Calculated properties

Q: What does VASP (HSE06) and PyCCE give for the NV⁻ center in 3C-SiC with 0.53% ¹³C and 10% ²⁹Si under (0, 0, +1)% strain?
A: The isotropic hyperfine coupling of ¹³C at C1 is 54.1 MHz, the number of nuclear memory qubits per defect is 0.970 and the T$_2$,Ramsey is 1.56 µs.

Q: What does r2SCAN meta-GGA give for B1 K1 O4 Si1 in P6$_3$?
A: The magnetic moment per atom is 0.0 Bohr magnetons per atom.